Computed values

According to r2SCAN, monoclinic CrMnSi₂ (P2₁) has an average volume per atom of 11.9 A^3/atom. According to r2SCAN, rhombohedral GaGeO₂ (R3̄m) has an average volume per atom of 11.8 A^3/atom.